Pd7Al [Fm-3m] by r²SCAN => incompressibility 186 GPa